Calculated properties

compound & symmetry & method & ⟨d⟩ from the Ti site to its 9 NNs [Å] \\
\hline
NiTi$_2$S$_4$ & C2/m & PBE & 2.691 \\